First-principles data

## WMoC in P3m1, (11-20) surface, 6.1 Å film
DFT-PBE results
WF: 4.1 eV

## orthorhombic ruthenium diboride, (100) slab, 5.7 Å slab
PET-OMat-S (machine-learned potential) results
γ_surf: 2.3 J m⁻²

## monoclinic Pb₂Si₃C₅ in C2, (100) slab, 15.0 Å slab
r2SCAN+rVV10 results
remark: doubtful: it includes the strain energy of another functional's geometry
γ_surf: 1.8 J m⁻²

## cubic tin silicide Sn₇Si in P4̄3m
DFT-PBEsol results
calculated electronic band gap: 0.0 eV

## pseudobrookite-type magnesium dititanate, (001) slab, 10.1 Å slab
DFT-PBE results
average nearest-neighbor distance: 1.849 Å
slab thickness between the outermost nuclei: 9.069 Å
shortest interatomic contact: 1.681 Å

## B1 lead telluride, Bi_{Te} defect, 1 out of 16
DFT-PBEsol results
remark: doubtful
energy of substitution: 1.3 eV

## trigonal intermetallic WMo₂ in P3̄m1, (0001) slab, 5.4 Å slab
DFT (LDA) results
WF: 4.2 eV

## 1T-titanium ditelluride, freestanding sheet, 1L
SevenNet-l3i5 (machine-learned potential) results
remark: doubtful: it includes the strain energy of another functional's geometry
ΔHf: -0.7 eV/atom